BiClInP in R3m, sheet, 2-layer by PBE+D3(BJ) -> cleaving energy 0.7 J/m^2
BiSbTe3, neutral Te on the Bi site (Te_Bi) in a sheet, 35-site supercell, all Δμ = 0 relative to the elemental phases by DFT-PBE -> defect formation enthalpy ΔHf 1.3 eV
calcium disilicide, (11-20) film, roughly 10 Å in thickness, outermost Ca sites occupied by Sr by DFT-PBEsol -> DOS within ~0.2 eV of EF 0.247 states/eV per atom
Al4C5Zr2 in R-3m, Sn replacing Al (Sn_Al) (site 2 of 2), x_Sn = 8.33% by DFT-r2SCAN -> lattice parameter along the a axis 3.351 Å, c-axis length 41.41 Å, mean dopant-site bond length (CN = 4) 2.190 Å, change in cell volume per atom 1.618 %